Calculated properties

* gaseous GeF4, name: germanium tetrafluoride: ωB97X-D3(BJ) E_ZPE 0.269 eV, lowest harmonic wavenumber ν̃_min 197 cm^-1, highest harmonic vibrational frequency 799 cm^-1